Simulation summary

Ta4AlC3 MAX phase was studied in PBE+D3, where its lattice constant a equals 3.078 Å and its lattice constant c equals 24.473 Å. When it is measured, a = 3.087, c = 23.7 Å (β (413 MAX phase)).